Calculated properties

Task: estimate the LAK on r2SCAN geometries result for an O atom (bonded to 3 In and 1 Ga; 2.63 Å from the defect) at interstitial H (charge -1; as H on metal; nearest metals Ga at 1.6 Å, Ga at 2.6 Å, In at 2.7 Å, Zn at 2.9 Å and Ga at 3.0 Å) in InGaZnO4 in the amorphous phase (remark: such values missed their lab check; a learned potential made the glass; usually not the lowest form at this charge).
Answer: ¹⁷O quadrupolar coupling constant C_Q -2.26 MHz

Q: What does r2SCAN+rVV10 give for the reaction O-H* + Ru(EtCp)2 → O-Ru(EtCp)* + EtCpH (Ru(EtCp)2 = bis(ethylcyclopentadienyl)ruthenium) at a full inhibitor layer of trimethoxy(phenyl)silane (bound by SiPh(OMe)3 + H* → SiC8H11O2* + CH4O; 2.1 per nm²), less one molecule per cell, on non-crystalline SiO2 with 4.1 surface OH groups per square nanometer (1.45 nm² supercell) (remark: one patch of a glass that a learned potential made; the reference layer relaxed to a lower form; the slab has a lower form)?
A: The dTS(H–C), reacting atoms is 1.14 angstrom, the dTS(Ru–O), reacting atoms is 2.86 angstrom, the dTS(O–H), reacting atoms is 1.73 angstrom, the shortest reacting Ru–C bond distance in the transition-state structure, of 5 is 2.17 angstrom and the reacting ruthenium–carbon distance at the transition state, longest of 5 is 2.43 angstrom.